Simulation summary

N12 predicts that tetragonal Cs₂CaCdSb₂ (P4̄m2) has a K_0 of 16 GPa.